Compound  System  Theory  Remark  √(C33^D/ρ) [km/s]
wurtzite AlN with Ca on 4.17% of the cation sites and Zr on 4.17% of the cation sites  stress-free, one quasi-random Al44Ca2Zr2N48 cell  r²SCAN  -  10.28
wurtzite GaN with 16.7% B on the cation sublattice  (0001) thin film under -3% biaxial strain, one quasirandom Ga40B8N48 supercell  r²SCAN  not checked against measurements  8.61
Ca and Ti co-doped wurtzite AlN (8.33% and 8.33% of cation sites, respectively)  (0001) thin film under -2% biaxial strain, one quasirandom Al40Ca4Ti4N48 supercell  r²SCAN  not checked against measurements  10.32
Zn and W co-doped wurtzite GaN (6.25% and 2.08% of cation sites, respectively)  fully relaxed, single Ga44Zn3WN48 SQS  r2SCAN+rVV10  not checked against measurements  7.80
wurtzite AlN with Y on 16.7% of the cation sites  (0001) film at +3% biaxial strain, one quasi-random Al40Y8N48 cell  LDA  not checked against measurements  8.75
Ca and Ti co-doped wurtzite GaN (16.7% and 16.7% of cation sites, respectively)  fully relaxed, single Ga32Ca8Ti8N48 SQS  r2SCAN+rVV10  not checked against measurements  7.08
wurtzite GaN with Zn on 8.33% of the cation sites and Si on 8.33% of the cation sites  (0001) film at 0% biaxial strain, one quasi-random Ga40Zn4Si4N48 cell  r2SCAN+rVV10  not checked against measurements  8.21
wurtzite Ga0.75Sc0.25N with 12.5% In on the cation sublattice  fully relaxed, single Ga30Sc12In6N48 SQS  PBEsol  not checked against measurements  6.84
wurtzite Al0.75Sc0.25N with substitutional Ca (4.17% of cations) and substitutional O (4.17% of anions)  fully relaxed, single Al34Sc12Ca2N46O2 SQS  HSE06  -  9.12
wurtzite AlN with Mg on 6.25% of the cation sites and compensating vacancies on 2.08% of the N sites  fully relaxed, single Al45Mg3N47 SQS  r2SCAN+rVV10  -  10.77
Ti-substituted wurtzite GaN (cation-site fraction 18.8%) with compensating cation vacancies (cation-site fraction 6.25%)  fully relaxed, single Ga36Ti9N48 SQS  r2SCAN+rVV10  not checked against measurements  7.51
wurtzite AlN with Mg on 37.5% of the cation sites and W on 12.5% of the cation sites  stress-free, one quasi-random Al24Mg18W6N48 cell  HSE06  -  6.68
Zn and Si co-doped wurtzite AlN (8.33% and 8.33% of cation sites, respectively)  (0001) thin film under 0% biaxial strain, one quasirandom Al40Zn4Si4N48 supercell  LDA  not checked against measurements  10.49
wurtzite-type BeO  cell relaxed to zero stress  PBEsol  not checked against measurements  12.55
wurtzite GaN with Nd on 8.33% of the cation sites  stress-free, one quasi-random Ga44Nd4N48 cell  LDA  not checked against measurements  7.38
wurtzite Al0.75Sc0.25N with substitutional Zn (4.17% of cations) and substitutional O (4.17% of anions)  fully relaxed, single Al34Sc12Zn2N46O2 SQS  r²SCAN  -  9.20
wurtzite GaN with Zn on 8.33% of the cation sites and Si on 8.33% of the cation sites  stress-free, one quasi-random Ga40Zn4Si4N48 cell  r2SCAN+rVV10  not checked against measurements  8.21
wurtzite ZnO with Mg on 25% of the cation sites  stress-free, one quasi-random Zn36Mg12O48 cell  r2SCAN+rVV10  not checked against measurements  6.76
Be and Sn co-doped wurtzite AlN (4.17% and 4.17% of cation sites, respectively)  fully relaxed, single Al44Be2Sn2N48 SQS  r2SCAN+rVV10  -  10.71
Mg and Zr co-doped wurtzite AlN (8.33% and 8.33% of cation sites, respectively)  (0001) thin film under +1% biaxial strain, one quasirandom Al40Mg4Zr4N48 supercell  LDA  not checked against measurements  9.40
Zr-substituted wurtzite AlN (cation-site fraction 6.25%) with compensating cation vacancies (cation-site fraction 2.08%)  (0001) thin film under 0% biaxial strain, one quasirandom Al44Zr3N48 supercell  r²SCAN  not checked against measurements  10.20
wurtzite AlN with 16.7% B on the cation sublattice  (0001) thin film under 0% biaxial strain, one quasirandom Al40B8N48 supercell  LDA  not checked against measurements  11.17
wurtzite Al0.67Sc0.33N with Zn on 6.25% of the cation sites and compensating vacancies on 2.08% of the N sites  fully relaxed, single Al29Sc16Zn3N47 SQS  HSE06  -  8.47
wurtzite GaN with 33.3% Sc on the cation sublattice  (0001) thin film under -1% biaxial strain, one quasirandom Ga32Sc16N48 supercell  PBEsol  not checked against measurements  7.12
wurtzite ZnO  (0001) film at -1% biaxial strain  r²SCAN  not checked against measurements  6.68
wurtzite AlN with Mg on 25% of the cation sites and Ta on 12.5% of the cation sites  (0001) film at +1% biaxial strain, one quasi-random Al30Mg12Ta6N48 cell  r²SCAN  not checked against measurements  7.72
wurtzite BeO with 16.7% Zn on the cation sublattice  fully relaxed, single Be40Zn8O48 SQS  r2SCAN+rVV10  not checked against measurements  10.51
wurtzite Al0.67Sc0.33N with 4.17% Gd on the cation sublattice  fully relaxed, single Al30Sc16Gd2N48 SQS  HSE06  -  8.29
wurtzite Al0.83Sc0.17N with 16.7% Lu on the cation sublattice  fully relaxed, single Al32Sc8Lu8N48 SQS  LDA  -  7.28
wurtzite Al0.67Sc0.33N with 16.7% Ga on the cation sublattice  (0001) thin film under 0% biaxial strain, one quasirandom Al24Sc16Ga8N48 supercell  PBEsol  not checked against measurements  7.98
wurtzite GaN with 8.33% In on the cation sublattice  (0001) thin film under +1% biaxial strain, one quasirandom Ga44In4N48 supercell  r2SCAN+rVV10  not checked against measurements  7.76
wurtzite Al0.75Sc0.25N with 16.7% La on the cation sublattice  (0001) thin film under +2% biaxial strain, one quasirandom Al28Sc12La8N48 supercell  LDA  not checked against measurements  7.19